DFT results

According to PBE, TaW2Co8Ni in Pmm2 has a calculated band gap of 0.00 eV. At the HSE06 level, B5AlN6 in R3 shows a calculated band gap of 6.57 eV. At the PBE level, IrCo2 in P3m1 (+1% strain along the [1-100] axis, no transverse cell relaxation) shows a calculated band gap of 0.00 eV. According to HSE06, ordered WSnS1.5Se2.5 in Pm has a calculated band gap of 0.00 eV.